Computed values

According to LDA, polar orthorhombic (Pca21) HfO2 with 50% Zr on the cation sites, the dopants filling adjacent cation planes in turn, normal to the a axis (relaxed lattice, Hf16Zr16O64 simulation cell) (remark: not checked against measurements) has a direction-averaged optical permittivity of 5.33.
According to r2SCAN+rVV10, one Cs atom on free-standing monolayer 1H-MoS2 with one S vacancy in the upper face (remark: not checked against measurements) has an E_a for penetration of the sheet from above, from the landing site of 11.98 eV and an energy barrier for penetration through the sheet from below, measured from the landing site of 11.62 eV.
According to r2SCAN+rVV10, a free-standing (211) slab of antipolar orthorhombic (Pbca) ZrO2 with 5 cation layers (pristine surface, indexed using lattice parameters 10.1, 5.3 and 5.1 Å) (remark: this method missed its lab check) has a percentage change from bulk in the separation of cation layers 1 and 2 (labelled from the surface inwards, mean of upper and lower faces) of 0.3 % and a percentage change from bulk in the separation of cation layers 2 and 3 (labelled from the surface inwards, mean of upper and lower faces) of 0.1 %.
At the HSE06 on r2SCAN geometries level, an O atom (bonded to 2 In and 2 Ga at 2.00 to 2.21 Å) in amorphous indium gallium zinc oxide with an atomic ratio of In:Ga:Zn = 1:4:1 (quenched structure 1, no defects) (remark: such values missed their lab check; a learned potential made the glass; the sign means little, as η is near 1) shows a ¹⁷O quadrupole coupling constant (C_Q) of 1.48 MHz.
According to PBE0-D3(BJ)//ωB97X-D3(BJ), gaseous CoCp(C2H4)2 (name: (cyclopentadienyl)bis(ethylene)cobalt) (remark: not checked against measurements) has a first vertical ionization energy of 6.73 eV.
According to scalar-relativistic Hartree-Fock, a pair of neutral Zn and Au atoms in vacuum (most stable electronic state found, E = 0 for the dissociated atoms) (remark: not checked against measurements) has an interatomic potential at 0.8 Å of 485.7 eV, an interatomic potential at 0.9 Å of 298.7 eV, an interatomic potential at 1 Å of 188.9 eV, an interatomic potential at 1.1 Å of 122.2 eV, an interatomic potential at 1.2 Å of 78.82 eV and an interatomic potential at 1.3 Å of 50.42 eV.
According to harmonic transition-state theory on rev-vdW-DF2, the reaction SiCl2* → SiCl* + Cl* on Rh(111) precovered with 15.9 Si per nm² (1.01 nm² cell) (remark: this method missed its lab check on clean surfaces' barriers) has a log10 k_f(200 °C) in s⁻¹ of 8.2, a log10 k_f(300 °C) in s⁻¹ of 8.9, a log10 k_f(400 °C) in s⁻¹ of 9.4, a log10 k_b (s⁻¹ per site, unit coverages) at 300 °C of 10.9 and a log10 of the reactive uptake coefficient per gas-surface collision at T = 300 °C of 0.0.
At the r2SCAN+rVV10 level, a slab model of the monoclinic Hf0.5Zr0.5O2 (010) surface (P21/c, free-standing, 6 cation layers) (layered Hf/Zr ordering, 2 adsorbed HCl per face, 27 Å² surface cell) (remark: not checked against measurements) shows a CN_eff (cation layer 1 from the surface, two-face average) of 6.8, a CN_eff (cation layer 2 from the surface, two-face average) of 6.8 and a CN_eff (cation layer 3 from the surface, two-face average) of 6.7.
At the scalar-relativistic LDA level, an isolated pair of neutral Ba and Os atoms (lowest electronic state found, relative to the separate atoms) (remark: not checked against measurements) shows an interatomic potential at 0.4 Å of 8855.1 eV, an interatomic potential at 0.45 Å of 6154.5 eV, an interatomic potential at 0.5 Å of 4430.7 eV, an interatomic potential at 0.6 Å of 2445.1 eV, an interatomic potential at 0.7 Å of 1401.7 eV and an interatomic potential at 0.8 Å of 832.1 eV.
According to rev-vdW-DF2, the reaction PO* → O* + P* on Ru(10-15) (remark: not checked against measurements) has an energy of reaction with all species adsorbed separately of -0.97 eV.
At the transition-state theory on HSE06-D3(BJ)//r2SCAN+rVV10 level, the reaction O-H* + MoO2Cl2 → O-MoO2Cl* + HCl at a full inhibitor layer of butanethiol (bound by BuSH + OH* → C4H9S* + H2O; 2.7 per nm²) on a-TiO2 (4.1 OH/nm²) (lateral cell area 1.46 nm², under 10 Pa of gas) (remark: not checked against measurements; an unconfirmed saddle; one patch of a glass that a learned potential made; other bonds change too; the separated products may be too high; with estimated vibrations) shows a log10 of the site-normalised net rate (s⁻¹) at 250 °C, parallel reactions not considered of 4.2, a log10 of the site-normalised net rate (s⁻¹) at 400 °C, parallel reactions not considered of 4.1 and a log10 of the site-normalised net rate (s⁻¹) at 550 °C, parallel reactions not considered of 3.8.
At the transition-state theory on rev-vdW-DF2//r2SCAN+rVV10 level, the reaction [C4H9S]* + Ru(tmm)(CO)3 → [C4H9S]Ru(tmm)(CO)2* + CO (Ru(tmm)(CO)3 = tricarbonyl(trimethylenemethane)ruthenium) at a full inhibitor layer of butanethiol (bound by BuSH → C4H9S* + H*; 5.1 per nm²) on bare TiSi2(001) in the C54 phase (lateral cell area 1.57 nm², under 10 Pa of gas) (remark: not checked against measurements; a structure isn't fully relaxed; from a constrained structure, not a true saddle; the final products' energy is unknown; the slab has a lower form; with estimated vibrations) shows a log10 of the site-normalised net rate (s⁻¹) at 150 °C, parallel reactions not considered of -54.7, a log10 of the site-normalised net rate (s⁻¹) at 250 °C, parallel reactions not considered of -44.7 and a log10 of the site-normalised net rate (s⁻¹) at 350 °C, parallel reactions not considered of -37.9.
At the LAK on r2SCAN geometries level, SiGe (F-43m) with Al on 3.7% of the Ge sites (8.7×10²⁰ cm⁻³) (ordered alloy, periodic array of neutral dopants, at the undoped r2SCAN lattice, no spin-orbit coupling) (remark: not checked against measurements) shows a ratio of free-hole concentration to dopant concentration of 1.
At the r2SCAN level, an In atom (bonded to 6 O at 2.08 to 2.41 Å) in a-InGaZnO4 cooled at a rate of 3 × 10¹² K/s (quenched structure 7, no defects) (remark: such values missed their lab check, which had only other elements; a learned potential made the glass) shows a QCC C_Q for In-115 of -86 MHz and a quadrupolar asymmetry parameter η_Q of 0.48.
At the r2SCAN+rVV10//rev-vdW-DF2 level, SiHI2 on Si-terminated tetragonal MoSi2(112) with 12.1 preadsorbed O atoms per nm² (supercell area of 1.24 nm²) (remark: the same calculation in rev-vdW-DF2 missed its lab check on clean surfaces; the surface itself rearranges; an adsorbed state may be short-lived; the layer has a lower arrangement that the search missed; may include a further rebuilding of the surface) shows a change in adsorption energy relative to the clean surface (positive = weaker binding) of 0.64 eV.
According to r2SCAN+rVV10, the reaction Si-N + NH3 → Si-NH2 + H-N of one molecule with one Si-N bond in Si52N56H16 model of Si-rich a-SiN:H with 13% hydrogen content (at one 1.78 Å bond picked for a low transition state, with the attacked Si bonded to 3 N and 1 Si, and the leaving N to 3 Si at angles of 103° and 113° to the bond, with the molecule beside it, before it reacts) (remark: the glass is a bond-switching model) has an interatomic distance from the attacked Si center to the leaving-group N of 1.86 angstrom, a r(Si_attacked–N_molecule) of 1.99 angstrom, a distance between the N of the molecule and the transferred H of 1.03 angstrom and a separation between the departing nitrogen and the hydrogen being transferred of 2.54 angstrom.
According to HISS, a phosphorus–vacancy defect pair (P_Si–V_O) in alpha-quartz silicon(IV) oxide (spin magnetic moments of 0 and 1 μB in charge states +3 and +2, respectively, metastable in charge state +3) (remark: the pair isn't bound at some charges; an unsure charge correction; the carrier changes its orbital on the way; such barriers missed their lab check, and real ones can be far lower) has a Marcus barrier for electron capture in charge state +3 of 1.99 eV, a classical hole capture barrier at charge +2 from the configuration coordinate diagram of 0.37 eV and a Marcus hole-capture barrier, q = +2 of 0.36 eV.
At the RPBE level, an O vacancy near the interface of Al2O3 on Al0.25Ga0.75N(0001) (0.8 Å into the amorphous Al2O3 from interface 1, the Ga face, (0001), of Al0.25Ga0.75N against Al2O3, total charge 0, reaction: the O vacancy + H2 → 2 H on its cations) (remark: one path at one site in one model; an end point may not be fully relaxed; not checked against measurements) shows a relative energy of the initial state (zero: separated neutral site and H2 gas molecule) of 1.37 eV.
According to ωB97X-D3(BJ), the transition state of the gas-phase abstraction Ru(C2H5)Cp(CO)2 + H → Ru(C2H4)Cp(CO)2 + H2 (doublet path) has a breaking C–H bond length of 1.32 angstrom, a C-H Mayer bond order (breaking bond) of 0.53, a H···H distance (forming bond) of 0.98 angstrom and a forming-bond H-H bond order (Mayer) of 0.46.
At the binary-encounter-Bethe (BEB) theory on Hartree-Fock orbitals with an ωB97M-V threshold level, gaseous Mo(O2CH)3 (name: tris(formato)molybdenum) (remark: not checked against measurements; Hartree-Fock's electronic state may differ from DFT's) shows an electron-impact TICS at 10 eV of 0.0611 Å², an electron-impact TICS at 12 eV of 0.189 Å², an electron-impact TICS at 15 eV of 0.929 Å², an electron-impact TICS at 20 eV of 3.47 Å², an electron-impact TICS at 30 eV of 8.64 Å² and an electron-impact TICS at 50 eV of 13.9 Å².
At the r2SCAN+rVV10//rev-vdW-DF2 level, the H adatom on acetylacetonate-covered Ir(111) (1.9 ligands nm⁻²) (1.61 nm² cell, acac: acetylacetonate) (remark: the same calculation in rev-vdW-DF2 missed its lab check on clean surfaces) shows an E_f [reference species: H2(g)] of -0.58 eV.
At the r2SCAN level, an O atom (bonded to 2 Ga and 1 Zn; 2.42 Å from the defect) at an O vacancy holding one H (charge -1; as H on metal; the missing O was bonded to 2 Ga and 1 Zn; nearest metals Ga at 1.4 Å, Zn at 1.5 Å, Ga at 2.1 Å, Zn at 3.1 Å and Ga at 3.3 Å) in amorphous gallium-zinc oxide (2:1 Ga:Zn) (remark: such values missed their lab check; a learned potential made the glass; metals trap two of the electrons, and in HSE06 such forms are almost never as stable as charge +1) shows a ¹⁷O quadrupole coupling constant (C_Q) of 5.07 MHz and a quadrupolar asymmetry parameter η_Q of 0.36.
At the DD-PBE0 on HSE06 geometries level, a silicon monovacancy in zircon-type ZrSiO4 (charge -1, spin 1/2, about C1 symmetry, nucleus: Zr with 8 O at 2.10 to 2.28 Å, 3.1 Å from the atom with the most spin) (remark: the state is in doubt; the isotropic part is numerically unsure by about 3 MHz; the isotropic part lacks core polarization) shows an isotropic ⁹¹Zr HFCC of 3.39 MHz.
According to PBEsol on HSE06 geometries, carbon at the oxygen position in monoclinic hafnium dioxide (charge +3, spin 1/2, on the O site with 3 Hf at a mean 2.08 Å, about C1 symmetry, nucleus: O with 4 Hf at 2.12 to 2.28 Å, 2.52 Å from the atom with the most spin) has an isotropic ¹⁷O HFCC of -11.2 MHz, a uniaxial hyperfine constant b of the oxygen-17 nucleus (A∥ = a + 2b) of -3.39 MHz, a ¹⁷O NQCC of -0.99 MHz and a site spin magnetisation (Voronoi-cell integration) of 0.027 electrons.
At the ωB97M-V//ωB97X-D3(BJ) level, the gas-phase dissociation SnMe3(GeH3)⁻ → SnMe3⁻ + GeH3 (remark: not checked against measurements; the ion is at best metastable) shows a 0 K dissociation energy of 1.07 eV.
At the r2SCAN level, a substitutional technetium dopant in elemental silicon (Si) (charge-state-specific ground-state geometry) shows a defect relaxation volume for q = 0 of 1.0 Å^3, a (dE_f/dε_∥)_min over orientations, (001) biaxial strain, tension positive, q = 0 of -16 meV/%, a maximum dE_f/dε over defect orientations for biaxial tensile strain in the (001) plane, charge state 0 of 8 meV/%, a minimum ∂E_form/∂ε over orientations, uniaxial tension along [110] with lateral relaxation, charge state 0 of -7 meV/% and a maximum ∂E_form/∂ε over orientations, uniaxial tension along [110] with lateral relaxation, charge state 0 of 4 meV/%.
According to HSE06 ΔSCF, a Si atom (bonded to 1 H at 1.48 Å and 3 Si at 2.31 to 2.34 Å; bonded to the added H; 5.4 Å into the Si from the interface) at a Si vacancy with added 2 H (charge -1; spin moment 1 μB; 4.3 Å into the Si from the interface) in a stack of (001)Si/Si3N4 structure (remark: atoms' shifts narrowly missed their lab check; one small model of the interface; the mean of any spin-split line; the frozen core made Si's shifts 12% too large in test molecules) has a ΔBE(Si 2p) vs. the interior mean of defect-free Si of -0.45 eV.
At the harmonic transition-state theory on r2SCAN+rVV10//rev-vdW-DF2 level, the reaction CCCCC* → CCC* + C2* on Ni-terminated δ-Ni2Si(100) (axes b < a < c) (remark: the same calculation in rev-vdW-DF2 missed its lab check on barriers; the surface itself rearranges) shows a log10 k_f(200 °C) in s⁻¹ of -3.5, a log10 k_f(300 °C) in s⁻¹ of -0.8, a log10 k_f(400 °C) in s⁻¹ of 1.2 and a log10 k_b (s⁻¹ per site, unit coverages) at 300 °C of 1.5.
According to LAK on r2SCAN geometries, an O atom (neighbours Ga at 1.86 Å (which has 4 O), In at 2.09 Å (4 O), In at 2.37 Å (6 O), In at 2.43 Å (6 O); 3.34 Å from the defect) at an O vacancy (charge +1; the missing O was bonded to 4 In; nearest metals In at 2.0 Å, In at 2.4 Å, In at 2.6 Å, In at 2.6 Å and Zn at 3.3 Å) in amorphous In-Ga-Zn oxide (In:Ga:Zn = 5:1:3) (remark: a learned potential made the glass; it may ionize in a larger cell) has a s-orbital spin population in the atom's PAW sphere of 0.007 electrons and a l = 1 projected spin population in the atom's PAW augmentation sphere of 0.064 electrons.
At the r2SCAN level, bromine at the oxygen position in α-aluminium oxide (space group R-3c, No. 167) (total spin moment of 2 μB in the +3 charge state and 1 μB in the +2 charge state) (remark: one charge is never the lowest (negative U); the spin is unsure; one charge would lose its carrier to a band) shows a mass-weighted displacement ΔQ between charge states +3 and +2 of 1.76 amu^½ Å and a maximum displacement of any atom between the q = +3 and q = +2 geometries of 0.15 angstrom.
At the scalar-relativistic LDA level, a pair of neutral Nb and Os atoms in vacuum (most stable electronic state found, E = 0 for the dissociated atoms) (remark: not checked against measurements) shows an interatomic potential at 0.8 Å of 629.4 eV, an interatomic potential at 0.9 Å of 370.1 eV and an interatomic potential at 1 Å of 218.3 eV.
According to ωB97M-V//ωB97X-D3(BJ), the gas-phase reaction HfCp2Cl2 + Si(O)(OSiH3)2 → Hf(OSiCl(OSiH3)2)Cp2Cl (second reactant: a molecular model of a silanone, which is an Si=O; surface modeled: silica) (remark: not checked against measurements) has an enthalpy change from reactants to products at 298 K of -292.3 kJ mol⁻¹, a Gibbs free energy change for the reaction at 100 °C and 1 bar of -217.6 kJ mol⁻¹, a Gibbs free energy change for the reaction at 200 °C and 1 bar of -196.9 kJ mol⁻¹, a Gibbs free energy change for the reaction at 300 °C and 1 bar of -176.4 kJ mol⁻¹ and a Gibbs free energy change for the reaction at 400 °C and 1 bar of -156.0 kJ mol⁻¹.